As substituting for Si at the Σ5 (310)[001] symmetric tilt grain boundary in diamond-cubic Si, substituting for Si 0.4 Å from the boundary plane, charge 0, one solute atom per 0.94 nm²
functional: DFT (r2SCAN)
remark: not checked against measurements; a carrier is delocalized, so it depends on the cell's size
segregation energy from substitutional solution in bulk silicon (negative when the solute is bound): -0.05 eV